DFT results

At the HSE06-D3//r2SCAN+rVV10 level, BF3 on fully dehydroxylated α-quartz SiO2(0001), closed by siloxane bridges (non-dissociative adsorption, θ = 0.70 nm⁻²) (remark: not checked against measurements) shows a binding energy to the surface (negative if bound) of -0.24 eV.

According to RPBE-D3//r2SCAN+rVV10, HCl on the bare, symmetric-dimer (2×1)-reconstructed diamond(100) surface (non-dissociative adsorption, θ = 0.99 nm⁻²) (remark: the same calculation in r2SCAN+rVV10 missed its lab check; at best metastable, as a reacted form is lower in r2SCAN+rVV10) has a binding energy to the surface (negative if bound) of -0.19 eV.

At the rev-vdW-DF2 level, C2H4 adsorbed on Si-terminated Mo3Si(110) (remark: this method missed its lab check) shows a ΔE_ads (negative for stable adsorption) of -0.81 eV and a ΔE_form (ref. CH4(g) and H2(g)) of 1.55 eV.

At the r2SCAN+rVV10 level, SiH2 adsorbed on silicon (100)-(2×1) with one OH and one H on every dimer, the OH groups lined up on the same side of the row (non-dissociative adsorption, θ = 0.85 nm⁻²) (remark: not checked against measurements; at best metastable, as a reacted form is lower in r2SCAN+rVV10) shows a binding energy to the surface (negative if bound) of -1.57 eV.

At the RPA@PBEsol//r2SCAN+rVV10 level, ZnEt2 adsorbed on amorphous Al2O3 with 7.2 OH per nm² (non-dissociative adsorption, θ = 0.45 nm⁻²) (remark: not checked against measurements; one small patch, and a learned potential made the glass; the surface is metastable, as it has a lower form; at best metastable, as a reacted form is lower in r2SCAN+rVV10) shows a binding energy to the surface (negative if bound) of -0.71 eV.

According to RPA+rSE@PBEsol//r2SCAN+rVV10, SiCl4 adsorbed on single-layer WS2 without a substrate (non-dissociative adsorption, θ = 0.72 nm⁻²) (remark: not checked against measurements) has a binding energy to the surface (negative if bound) of -0.38 eV.

According to RPBE//rev-vdW-DF2, Al(CH3)3 adsorbed on Al-terminated θ-CuAl2(001) precovered with 2.2 acac per nm² (1.83 nm² cell, acac: acetylacetonate) (remark: the same calculation in rev-vdW-DF2 missed its lab check on clean surfaces; the layer has a lower arrangement that the search missed) has a ΔE_ads (negative for stable adsorption) of 0.33 eV.

At the optB88-vdW//rev-vdW-DF2 level, CH3CHO adsorbed on Si-terminated IrSi(011) (axes b < a < c) (remark: the same calculation in rev-vdW-DF2 missed its lab check) shows a ΔE_ads (negative for stable adsorption) of -1.64 eV and a formation energy relative to CH4(g), H2O(g) and H2(g) of 0.85 eV.

At the RPBE//rev-vdW-DF2 level, ring-closed C(CH2CH3)(SiI3)CHCHCHCH adsorbed on the silicon-terminated (111) face of CoSi2 (remark: the same calculation in rev-vdW-DF2 missed its lab check) shows a ΔE_ads (negative for stable adsorption) of 0.33 eV and an energy of formation from CH4(g), SiH4(g), HI(g) and H2(g) of 6.90 eV.

According to rev-vdW-DF2//r2SCAN+rVV10, β-phase Si3N4(0001) with 6.0 NH2 and 6.0 NH per square nanometre and Si2Cl6 adsorbed on it (non-dissociative adsorption, θ = 0.67 nm⁻²) (remark: not checked against measurements) has a binding energy to the surface (negative if bound) of -0.69 eV.

According to RPBE//rev-vdW-DF2, HiPr-amd adsorbed on Ni/Si-terminated NiSi(111) (HiPr-amd: N,N'-diisopropylacetamidine) (remark: the same calculation in rev-vdW-DF2 missed its lab check) has a ΔE_ads (negative for stable adsorption) of -0.24 eV and a formation energy relative to CH4(g), NH3(g) and H2(g) of 8.01 eV.

At the RPBE//rev-vdW-DF2 level, CH3NH2 adsorbed on Mo(111) (remark: the same calculation in rev-vdW-DF2 missed its lab check) shows a ΔE_ads (negative for stable adsorption) of -0.72 eV and a formation energy relative to CH4(g), NH3(g) and H2(g) of 0.44 eV.